Calculated properties

Calculations on the gas-phase ligand exchange RuF5 + AlI3 → RuF4I + AlFI2 with ωB97X-D3(BJ) yield a r(Ru–I) for the bond formed in the first product of 2.48 angstrom, a Ru-I Mayer BO (bond formed, product 1) of 1.30, a Hirshfeld charge of Ru in the first product of 0.82 e, a newly formed Al–F bond distance in product 2 of 1.64 angstrom, an Al–F Mayer bond order in the second product (new bond) of 1.14 and a Hirshfeld charge of the aluminum atom in the second product of 0.50 e.
Calculations on the reaction O-GaEt2* + H2O → O-GaEt(OH)* + C2H6 (co-reactant's ligand exchange; following O-H* + GaEt3 → O-GaEt2* + C2H6; the grafted Ga is bonded to one O and one OH of the surface) on hydroxylated monoclinic HfO2(-111), with 2.3 terminal OH and 2.3 bridging OH per nm² (1.31 nm² cell) with RPBE//r2SCAN+rVV10 (remark: r2SCAN+rVV10 missed its lab check on barriers; a higher saddle may lie on the way; the barrier may be largely the molecule's release from another site; the saddle covers only a later part of the step; the saddle covers only part of the step) yield an activation energy of the reverse reaction starting from the adsorbed products of 1.86 eV.
With rev-vdW-DF2, we obtain for the reaction Al(CH3)2Cl* → Al(CH3)2* + Cl* on Al/Rh-terminated RhAl(110) precovered with 7.9 CH3 per nm² (1.01 nm² cell) (remark: this method missed its lab check on clean surfaces' barriers; the saddle has no imaginary mode on a rigid slab; the layer rearranges into a higher form than its reference, and a lower one may exist; it binds differently on the clean surface) a ΔΔE_TS (covered − clean, each vs. gas phase) of 3.34 eV.
Calculations on a Ga atom (bonded to 4 O at 1.80 to 1.90 Å) in amorphous mixed oxide of indium, gallium and zinc in the atomic proportions 10:1:1 (melt-quench model no. 6, without defects) with HSE06 on r2SCAN geometries (remark: such values missed their lab check; a learned potential made the glass; the sign means little, as η is near 1) yield a ⁷¹Ga quadrupolar coupling constant C_Q of 12.4 MHz.
With HSE06 on r2SCAN geometries, we obtain for an O vacancy holding one H (charge 0; as H on metal; the missing O was bonded to 2 In, 1 Ga and 1 Zn; nearest metals In at 2.0 Å, Zn at 2.2 Å, Ga at 2.4 Å, In at 2.9 Å and Ga at 3.5 Å) in amorphous mixed oxide of indium, gallium and zinc in the atomic proportions 2:3:1 (remark: not checked against measurements; a learned potential made the glass; it may ionize in a larger cell; this form is never the stable one in HSE06) a standard deviation of the full EPR spectrum due to In, Ga and H hyperfine splittings of 104.9 mT, a standard deviation of the full EPR spectrum due to In, Ga and H hyperfine splittings excluding the largest-contributing nucleus of 63.0 mT and a fractional spin participation ratio in a supercell of approximately 170 atoms of 0.036.
With r2SCAN meta-GGA, we obtain for Na diffusion by exchange with a vacancy in PtAl$_{2}$ (platinum dialuminide) (No. 225) (substitutional on the Al site, paired with V_Al) a Bader charge on Na at the saddle point of 0.78 e, a transition-state sodium magnetic moment of 0 μ_B, a relaxation volume at the saddle point of 2.7 Å3, a shortest Na–Pt separation in the transition-state geometry of 2.64 angstrom and a shortest Na–Al separation in the transition-state geometry of 3.03 angstrom.
With optB88-vdW//rev-vdW-DF2, we obtain for the reaction Si2H6* → SiH3SiH2* + H* on Si-terminated MnP-type RhSi(011) (axes b < a < c) precovered with 4.4 CH2CHCH2 per nm² (supercell area of 1.58 nm²) (remark: the same calculation in rev-vdW-DF2 missed its lab check on clean surfaces' barriers; an adsorbed state may be short-lived; the barrier may be too high, as the path starts above the reactants' lowest state; the layer rearranges into a higher form than its reference, and a lower one may exist; the saddle is mainly another motion than the bond's breaking) an activation energy (E$_{a}$) relative to the adsorbed reactant state of 1.10 eV.
With r2SCAN meta-GGA, we obtain for an O atom (bonded to 2 Ga and 2 Zn; 2.91 Å from the defect) at interstitial H (charge -1; as H on metal; nearest metals Ga at 1.6 Å, Zn at 1.9 Å, Ga at 3.0 Å, Ga at 3.3 Å and Ga at 3.6 Å) in a-GaZnO (Ga:Zn = 2:1) (remark: not checked against measurements; a learned potential made the glass; usually not the lowest form at this charge; includes a lasting rearrangement of the glass; without the cell's charged background, about 0.2 eV higher per unit of positive charge; with the core hole its sign may differ) an initial-state O 1s core-level shift (CLS) from the mean O binding energy in the defect-free film of -0.06 eV and an initial-state ΔBE(O 1s) vs. the same atom without the defect of 0.02 eV.
With GGA-PBEsol, we obtain for a 4-atom In cluster on bare TiC(100) (unreacted with the surface) (remark: the same calculation in r2SCAN+rVV10 missed its lab check) an E(heaped or upright) − E(flat-lying) of 0.78 eV.
With LAK on r2SCAN+rVV10 geometries, we obtain for 2H-MoS$_{2}$ (space group P63/mmc) with Re replacing 4.17% of the Mo atoms (7.7×10²⁰ cm⁻³) (bulk layered host at its undoped r2SCAN+rVV10 lattice constants, regularly spaced neutral dopants, without spin-orbit effects) (remark: not checked against measurements) a v$_{doped}$/v$_{undoped}$ (band velocity at the Fermi surface, supercell folding corrected) of 1.01, an unfolded spectral weight at the Fermi level of 90 %, a Re contribution to the band at the Fermi level of 3.0 % and a site-projected band weight at the Fermi surface (replaced atom, before doping) of 2.9 %.
Calculations on the Ir(CH$_{2}$CHCH$_{2}$) adsorbate on the IrAl(110) slab with mixed Al–Ir termination and a pre-existing adlayer of 5.9 AlCl units per nm² (supercell area of 1.02 nm²) with rev-vdW-DF2 (remark: an adsorbed state may be short-lived) yield a closest Ir(ads)–Al(surf) contact of 2.49 angstrom, a d$_{min}$(Ir_ads-Ir_surf) of 2.83 angstrom, a closest C(ads)–Ir(surf) contact of 2.22 angstrom, a largest Ir-C bond length inside the adsorbate of 2.18 angstrom, a largest C-H bond length inside the adsorbate of 1.10 angstrom and a longest C-C bond length in the adsorbate of 1.48 angstrom.
With r2SCAN on r2SCAN+rVV10 geometries, we obtain for a Cl atom (bonded to Cl, and to Al of the surface) of intact adsorbed Cl2 on clean (10$\bar{1}$0)-oriented AlN surface (1.08 nm⁻² coverage) (remark: at best metastable, as a reacted form is lower; less sure, as electrons probably drifted into a level that the hole pulls down) a final-state Bader charge of Cl, including the core-hole charge of 0.16 e and a screening electrons gained by the adsorbate with the core hole (Bader count, which overstates charge transfer) of 0.42.
With r2SCAN meta-GGA, we obtain for a pair made of a N atom occupying an O lattice site and an Y atom occupying a Hf lattice site in HfZrO$_{4}$ (HZO) (No. 7) (polar orthorhombic phase, Hf and Zr in alternate (001) planes, charge 0, at a 3-fold site of O, C1 symmetry, local vibrational mode: the only one, an asymmetric O-N-Zr stretch) (remark: its lab check passed, but had no case like this; may lie within the host's longitudinal optical band) a change in harmonic vibrational frequency on ¹⁵N labelling of the ¹⁴N atom of the defect of -15.1 cm⁻¹ and a harmonic wavenumber shift Δν for ¹⁸O-for-¹⁶O substitution at one oxygen atom 1.53 Å from the defect's nitrogen of -13.0 cm⁻¹.
With transition-state theory with Eckart tunneling on ωB97M-V//ωB97X-D3(BJ), we obtain for the gas-phase ligand exchange Co(acac)2 + AlH(CH3)2 → CoH(acac) + Al(acac)(CH3)2 (acac: acetylacetonate) (remark: not checked against measurements; in ωB97M-V at 300 °C it's limited by collisions, so only an upper bound; overstated, as the saddle lies below the reactants) a high-pressure-limit log₁₀(reaction efficiency per collision) at 100 °C of 0.0, a high-pressure-limit log₁₀(reaction efficiency per collision) at 200 °C of 0.0, a high-pressure-limit log₁₀(reaction efficiency per collision) at 300 °C of 0.0 and a high-pressure-limit log₁₀(reaction efficiency per collision) at 400 °C of -0.2.
With LAK on r2SCAN geometries, we obtain for an In atom (with a share of the trapped electrons; neighbours O at 2.11, 2.21, 2.21 and 2.57 Å; nearest metal Zn at 2.55 Å; 3.24 Å from the defect) at interstitial H (charge -1; as a hydroxyl; nearest metals Zn at 2.4 Å, Zn at 2.4 Å, Zn at 2.7 Å, Zn at 2.7 Å and Zn at 3.0 Å) in amorphous In-Zn oxide (In:Zn = 1:5) (remark: such values missed their lab check, which had only other elements; a learned potential made the glass; it may ionize in a larger cell; metals trap two of the electrons, and in HSE06 such forms are almost never as stable as charge +1; includes a lasting rearrangement of the glass) a quadrupole coupling constant C_Q of ¹¹⁵In of -329 MHz and a quadrupolar asymmetry parameter η$_{Q}$ of 0.51.
Calculations on a native Al interstitial in alpha-aluminum oxide (total magnetic moment 1 μB for q = 0 and 0 μB for q = -1, metastable configuration at q = -1) with r2SCAN meta-GGA yield a generalised configuration coordinate offset ΔQ between the 0 and -1 charge states of 2.31 amu^½ Å and a maximum atomic displacement between charge states 0 and -1 of 0.27 angstrom.
With ωB97X-D3(BJ), we obtain for the gas-phase oxidative addition RuH2(PF3)3 + N2H4 → RuH2(NH2)2(PF3)3 (remark: a species has a lower, rearranged form; a species is a high-lying quintet, not what would really form) a nitrogen–nitrogen distance for the ruptured bond in the reaction product of 5.21 angstrom, a Mayer bond order between the formerly bonded N atoms in the product of 0.00, an interatomic distance of the shorter new Ru-N bond in the product of 2.65 angstrom, a product Ru-N Mayer bond order, shorter of the new bonds of 0.21, a longer new Ru-N bond length in the product of 2.70 angstrom and a ruthenium–nitrogen Mayer bond order, longer new bond in the product of 0.17.
With r2SCAN+rVV10//rev-vdW-DF2, we obtain for dissociation of adsorbed CH$_{4}$ into CH$_{3}$* and H* on the Al/Co-terminated (110) surface of CoAl at a CH$_{3}$ precoverage of 7.7 nm⁻² (supercell area of 0.91 nm²) (remark: the same calculation in rev-vdW-DF2 missed its lab check on clean surfaces' barriers; the energy of spin polarization is rev-vdW-DF2's; the program warned about an electronic state; the barrier may be too high, as the path starts above the reactants' lowest state; the slab's lower magnetic state isn't used) a reverse activation barrier from the separately adsorbed products of 0.60 eV.
With r2SCAN + T-matrix and Boltzmann transport, we obtain for the tellurium monovacancy (V_Te) in sphalerite zinc telluride (q = +2, without phonon-carrier scattering) (remark: this method missed its lab check on dopants that give free carriers; the defect's scattering is probably a little low; a lower structure may have been missed; this charge state may not be the stable one) a phononic thermal conductivity at 300 K with 1 × 10¹⁷ defects per cubic centimeter of 18.0 W/mK, a lattice thermal conductivity at 300 K for a defect concentration of 1 × 10¹⁸ cm⁻³ of 17.5 W/mK, a lattice thermal conductivity at 300 K for a defect concentration of 1 × 10¹⁹ cm⁻³ of 14.1 W/mK, a 300 K lattice thermal conductivity at a defect density of 1E20 cm-3 of 6.52 W/mK and a phononic thermal conductivity at 300 K with 1 × 10²¹ defects per cubic centimetre of 2.13 W/mK.
Calculations on a supported Zn cluster of 6 atoms on α-SiO$_{2}$(101) (cristobalite) with 4.9 single SiOH/nm² (before reaction with the surface) with rev-vdW-DF2 (remark: the same calculation in r2SCAN+rVV10 missed its lab check; the flat form isn't level) yield an E(heaped or upright) − E(flat-lying) of -0.22 eV.
With PBEsol on r2SCAN geometries, we obtain for C on O's site (1.4 Å outside the electrode's outer plane; nearest its centre are C at 0.0 Å, Si at 1.8 Å and Mo at 2.1 Å) in a stack of amorphous SiO2 between Mo(110) electrodes with 1.8 more O per nm² (remark: atoms' shifts narrowly missed their lab check; one small model of the interface; the stack has a lower, rebuilt form) a defect-induced initial-state Mo 3d CLS of a single atom at 3.7 Å from the centre of the defect of -0.02 eV, a defect-induced initial-state Mo 3d CLS of a single atom at 3.8 Å from the centre of the defect of 0.04 eV, a defect-induced initial-state O 1s CLS of a single atom at 4.0 Å from the centre of the defect of -0.07 eV and a defect-induced initial-state Mo 3d CLS of a single atom at 4.2 Å from the centre of the defect of 0.00 eV.
With r2SCAN meta-GGA, we obtain for an O atom (bonded to 2 In and 1 Zn; 2.85 Å from the defect) at interstitial H (charge +1; as a hydroxyl; nearest metals Zn at 2.3 Å, In at 2.6 Å, In at 2.7 Å, In at 2.7 Å and In at 2.8 Å) in amorphous In-Zn oxide (In:Zn = 2:1) (remark: not checked against measurements; a learned potential made the glass; the structure isn't a minimum in HSE06; without the cell's charged background, about 0.2 eV higher per unit of positive charge; with the core hole its sign may differ) an initial-state O 1s core-level shift (CLS) from the mean O binding energy in the defect-free film of -0.27 eV and an initial-state ΔBE(O 1s) vs. the same atom without the defect of -0.05 eV.
Calculations on an O atom (bonded to 2 In and 2 Ga; 3.29 Å from the defect) at an O vacancy holding one H (charge +1; as H on metal; the missing O was bonded to 1 In, 1 Ga and 2 Zn; nearest metals Zn at 1.9 Å, Zn at 1.9 Å, In at 2.2 Å, Ga at 2.5 Å and Ga at 3.6 Å) in amorphous mixed oxide of indium, gallium and zinc in the atomic proportions 1:4:1 with r2SCAN meta-GGA (remark: not checked against measurements; a learned potential made the glass; without the cell's charged background, about 0.2 eV higher per unit of positive charge; with the core hole its sign may differ) yield an initial-state O 1s core-level shift (CLS) from the mean O binding energy in the defect-free film of 0.68 eV and an initial-state ΔBE(O 1s) vs. the same atom without the defect of 0.28 eV.
With r2SCAN meta-GGA, we obtain for a Zn atom (bonded to 4 O; 2.80 Å from the defect) at interstitial H (charge +1; as a hydroxyl; nearest metals Zn at 2.4 Å, Zn at 2.4 Å, Zn at 2.5 Å, In at 2.7 Å and Zn at 2.8 Å) in amorphous mixed oxide of indium, gallium and zinc in the atomic proportions 1:1:2 (remark: such values missed their lab check; a learned potential made the glass; includes a lasting rearrangement of the glass; the sign means little, as η is near 1) a nuclear quadrupole coupling constant C_Q of ⁶⁷Zn of -15.7 MHz and a quadrupolar asymmetry parameter η$_{Q}$ of 0.92.